DFT (r2SCAN) run on Sc4RuIn3 in P4/mmm finished: V_zz(Ru) = 6.57 ×10²¹ V/m², EFG asymmetry parameter η at the Ru site = 0.00, unsigned quadrupole coupling constant (QCC) of Ru = 73.1 MHz, frequency of the uppermost Ru NQR line = 21.9 MHz
r2SCAN+U run on Cs2RbCeF6 in P21/c finished: E_form = -3.54 eV per atom
r2SCAN+rVV10 shifted to the HSE06 gap run on CsCdAuS2 in Cmme finished: direct absorption onset at α = 1 μm⁻¹ = 3.36 eV, calculated absorption edge offset above E_g = 0.28 eV, direct absorption onset at α = 10 μm⁻¹ = 3.96 eV, direct absorption coefficient at 589 nm = 0.00 per μm, theoretical maximum power conversion efficiency of a 0.5 μm thick solar cell from direct absorption = 1.7 %
DFT (r2SCAN) run on Ti2MoFe in P4/mmm finished: interband contribution to ε_2 at 3 eV = 21, interband contribution to ε_2 at 5 eV = 11